DFT results

Crystal	Space group	Functional	Result
Li2GaMoF8	Cmmm	r²SCAN+U shifted to the HSE06 gap	refractive index at 589 nm (along a) 1.56; refractive index at 589 nm (along b) 1.51; refractive index at 589 nm (along c) 1.56
Na3PaSn2Te6	C2/m	r²SCAN+rVV10	mean Bader charge (Na) 0.85 e; mean Bader charge (Pa) 1.90 e; mean Bader charge (Sn) 0.77 e; mean Bader charge (Te) -1.00 e